First-principles data

At the BEEF-vdW on rev-vdW-DF2 geometries level, an ordered monolayer of the sulfonic acid C12H26O3S (R-SO3H → RSO3* + ½ H2, R = dodecyl) on bare (100)-oriented copper surface (molecular coverage 3.94 nm⁻², 1 per periodic cell) (remark: not checked against measurements) shows a SAM formation energy per molecule vs the unfunctionalized surface and gas-phase precursor (negative if exothermic) of -1.85 eV and a bare-substrate work function of 4.73 eV.
According to rev-vdW-DF2, an ordered monolayer of the alcohol C18H38O (R-OH → RO* + H*, R = octadecyl, H* on a surface anion) on bare m-HfO2(001) surface (molecular coverage 2.53 nm⁻², 2 per periodic cell) (remark: not checked against measurements) has a SAM formation energy per molecule vs the unfunctionalized surface and gas-phase precursor (negative if exothermic) of -3.60 eV and a SAM formation energy per area vs the unfunctionalized surface and gas-phase precursor (favorable when negative) of -9.1 eV/nm².
At the BEEF-vdW on rev-vdW-DF2 geometries level, an ordered monolayer of the sulfonic acid C18H38O3S (R-SO3H → RSO3* + ½ H2, R = octadecyl) on bare (0001)-oriented ruthenium surface (molecular coverage 4.54 nm⁻², 2 per periodic cell) (remark: not checked against measurements) shows a SAM formation energy per molecule vs the unfunctionalized surface and gas-phase precursor (negative if exothermic) of -2.34 eV and a bare-substrate work function of 5.23 eV.
At the rev-vdW-DF2 level, an ordered monolayer of the alcohol C18H38O (R-OH → RO* + ½ H2, R = octadecyl) on bare (110)-oriented molybdenum surface (molecular coverage 4.77 nm⁻², 1 per periodic cell) (remark: not checked against measurements) shows a SAM formation energy per molecule vs the unfunctionalized surface and gas-phase precursor (negative if exothermic) of -3.11 eV, a SAM formation energy per area vs the unfunctionalized surface and gas-phase precursor (favorable when negative) of -14.8 eV/nm² and a bare-substrate work function of 4.82 eV.